Simulation summary

a regular Si-Si bond with added 2 F near the interface of SiO2 on Si0.75Ge0.25(001) strained to Si, 1.5 Å into the Si0.75Ge0.25 from interface 1 | DFT-HSE06 (remark: one site in one model; includes a wider rearrangement of the stack; not checked against measurements) | energy required to remove 2 F as free atoms, with the charge staying at +2 9.93 eV
regular Si-Si bond with added 2 F near the interface of SiO2 on relaxed Si0.25Ge0.75(001), located in Si0.25Ge0.75, interface 2 at a distance of 0.7 Å | HISS (remark: one site in one model; not checked against measurements) | energy required to remove 2 F as free atoms, with the charge staying at 0 9.47 eV | dissociation energy into 2 free F atoms, Fermi level at the VBM of Si0.25Ge0.75 9.47 eV | energy released on binding 2 free F atoms, E_F at mid-gap of Si0.25Ge0.75 9.47 eV | energy to remove 2 F atoms to the free-atom limit, Fermi level at the bottom of the Si0.25Ge0.75 conduction band 9.47 eV
an As vacancy with added 2 F near the interface of Al2O3 on Ga-terminated GaAs(001), 1.7 Å into the GaAs from interface 1, the upper cation-terminated (001) face of GaAs against Al2O3 | DFT-HSE06 (remark: one site in one model; the defect moves or rebonds away from this site; includes a wider rearrangement of the stack; not checked against measurements) | energy required to remove 2 F as free atoms, with the charge staying at 0 9.56 eV
complex of one oxygen vacancy and 2 fluorine atoms near the a-HfO2/a-In2O3 interface, 2.0 Å into the a-HfO2 from interface 1 | DFT-HSE06 (remark: one site in one model; a lower state of another sort isn't counted; a lower structure may be missing; its depth differs with its charge; not checked against measurements) | energy released on binding 2 free F atoms, for E_F at mid-gap of amorphous In2O3 6.30 eV | energy required to remove 2 F as free atoms, with E_F at the CBM of amorphous In2O3 8.33 eV